DFT results

PET-OMat-S (machine-learned potential) predicts that RhScS (F-43m) has a volume of 17.5 Å³ per atom.